C12H15ClN2O2S (P-1) was studied in r2SCAN+rVV10, where its C 2p PDOS per atom integrated over occupied states equals 2.7, its centroid of the occupied C 2p PDOS (E_VBM = 0) equals -4.77 eV, its H 1s PDOS per atom integrated over occupied states equals 0.7, its centroid of the occupied H 1s PDOS (E_VBM = 0) equals -5.50 eV, its O 2p PDOS per atom integrated over occupied states equals 4.7 and its centroid of the occupied O 2p PDOS (E_VBM = 0) equals -2.26 eV.
Pd4CuSb (Cmmm) was studied in r2SCAN (remark: metallic, and in good metals electrons carry most of the heat), where its ratio of bulk modulus to shear modulus equals 5.35, its longitudinal acoustic velocity equals 4.25 km s⁻¹, its speed of sound (transverse waves) equals 1.64 km s⁻¹, its v_m equals 1.86 km s⁻¹, its θ_D equals 223 K and its theoretical minimum κ_L equals 0.68 W/mK.
Within r2SCAN, Pd9InBi2 (P4/mmm) is found to have a CIE L* of 85, a CIELAB red-green coordinate a* of 0.00, a b* coordinate in CIELAB colour space of 1 and a C* (CIELAB color) of 1.
tetragonal SrZn₃Al (I4mm, #107) was studied in r2SCAN, where its reflectance dip wavelength equals 410 nm and its reflectance at the dip equals 43 %.